Formula	System	Theory	Greatest force pulling the SiH back [eV/Å]	Rise of the SiH at the greatest force [Å]	Angle of its flight from the normal (as the SiH comes clear) [degrees]	Kinetic energy of its lateral motion (as the SiH comes clear) [eV]	Kinetic energy of its rotation and vibration (as the SiH comes clear) [eV]	Kinetic energy of the slab (as the SiH comes clear) [eV]
Si(111) with a monolayer of H in on-top sites (one per top-layer Si)	recoil ejection of SiH from the surface, kick along the outward normal to the group SiH as a whole, which has 3 Si-Si bonds to the surface and whose Si lies 1.50 Å below the highest atom, 1.15 nm² cell at 0 K, one trajectory after a recoil of 8.74 eV	r2SCAN molecular dynamics	5.23	1.22	2	0.00	0.25	0.95